Cr3Au7 (C2/m); DFT-PBEsol (remark: not the ground state); formation energy per atom: 0.16 eV per atom
monoclinic SnTiTe₄ (P2/m); GAM (remark: doubtful: it includes the strain energy of another functional's geometry); formation energy per atom: -0.07 eV per atom
trigonal Fe₂Co₅Ni₃ (P3m1); DFT (r2SCAN); formation energy per atom: 0.01 eV per atom
tetragonal Ti₄CrNi₃ (P4/mmm); DFT-PBEsol; formation energy per atom: -0.29 eV per atom
tetragonal Ba₃HfSnO₇ (I4mm); DFT-PBEsol; formation energy per atom: -2.92 eV per atom
orthorhombic ZnAsP (I2₁2₁2₁); DFT (r2SCAN); formation energy per atom: -0.17 eV per atom
Ta2NbB4 (Immm); hybrid DFT (HSE06) (remark: doubtful: it includes the strain energy of another functional's geometry); formation energy per atom: -0.90 eV per atom
monoclinic Hg₂Ge₂As₃P (C2); hybrid DFT (HSE06) (remark: doubtful: it includes the strain energy of another functional's geometry); formation energy per atom: -0.03 eV per atom
tetragonal SrCaIn₂Al₂Te₈ (P422); PET-MAD-S 1.6 (machine-learned potential); formation energy per atom: -0.95 eV per atom
orthorhombic uranous-uranic oxide (Cmmm), started as Cmmm; DFT (r2SCAN); formation energy per atom: -3.43 eV per atom; vs measured: U3O8 (Amm2): formation enthalpy -3536 kJ/mol (298 K, combustion calorimetry)
hexagonal Mn₂Co₃Si (P6₃/mmc); SOGGA; formation energy per atom: -0.19 eV per atom
rhombohedral Sc₂BiSbO₆ (R3); DFT (r2SCAN); formation energy per atom: -2.58 eV per atom
hexagonal Ba₂Au₂AsSb (P-6m2); MACE-MPA-0 (machine-learned potential); formation energy per atom: -0.92 eV per atom
L12 ZrPt₃ (Pm-3m); PET-OMAD-S (machine-learned potential); formation energy per atom: -1.05 eV per atom; vs measured: ZrPt3 (P63/mmc): formation enthalpy -552 kJ/mol (298 K)
monoclinic AuSnBi (Cm); OFR2 (remark: doubtful: it includes the strain energy of another functional's geometry); formation energy per atom: -0.02 eV per atom
tetragonal Ni₆PdCo (P4/mmm); r2SCAN-L (remark: doubtful: it includes the strain energy of another functional's geometry); formation energy per atom: 0.03 eV per atom
monoclinic Cu₂In₅ (C2/m); DFT-PBEsol; formation energy per atom: 0.12 eV per atom
Zn4S2SeTe (I-42m); DFT (r2SCAN); formation energy per atom: -0.80 eV per atom
tetragonal Hf₄Pd₄TlInSb₂ (I-4); DFT-PBEsol; formation energy per atom: -0.64 eV per atom
Zn4SSe2Te (I-42m); DFT (r2SCAN); formation energy per atom: -0.79 eV per atom
rhombohedral magnesium fluorotitanate (R-3); DFT-PBEsol; formation energy per atom: -3.50 eV per atom
Sc6ZnSe2 (P-62m); DFT-PBEsol; formation energy per atom: -0.78 eV per atom
Cr2HgN (Pmmn); hybrid DFT (HSE06) (remark: doubtful: it includes the strain energy of another functional's geometry); formation energy per atom: 0.08 eV per atom
monoclinic Na₂AuCoO₄ (Pm); MS1 (remark: doubtful: it includes the strain energy of another functional's geometry); formation energy per atom: -1.18 eV per atom
monoclinic MgTi₂N (C2/m); DFT-PBEsol; formation energy per atom: -1.03 eV per atom
C7H6N4Se3 (P-1); DFT (LDA) (remark: doubtful: it includes the strain energy of another functional's geometry); formation energy per atom: 0.08 eV per atom
rhombohedral H₄GeNI₃ (R3); r2SCAN+D3(BJ) (remark: doubtful: it relaxed to a cell whose proportions differ from the given one's by over 8%); formation energy per atom: -0.54 eV per atom
monoclinic PtPdNi₆Si₄ (Pm); BEEF-vdW (remark: doubtful: it includes the strain energy of another functional's geometry); formation energy per atom: -0.51 eV per atom
orthorhombic Ga₅PAs₃Sb (Imm2); optB86b-vdW (remark: doubtful: it includes the strain energy of another functional's geometry); formation energy per atom: -0.26 eV per atom
tetragonal Tl₂TeO₄ (I4/mmm); DFT-PBEsol; formation energy per atom: -0.89 eV per atom
orthorhombic VW₃S₄Se₄ (Imm2); r2SCAN+SOC (remark: doubtful: it includes the strain energy of another functional's geometry); formation energy per atom: -0.78 eV per atom
rhombohedral HfTa₂VC₃ (R3m); vdW-DF-C09 (remark: doubtful: it includes the strain energy of another functional's geometry); formation energy per atom: -0.67 eV per atom